Simulation summary

crystal & space group & theory & calculated minimum vertical gap between the valence and conduction bands [eV] \\
\hline
USc3Rb3S8 & R-3m & hybrid DFT (HSE06) & 2.38 \\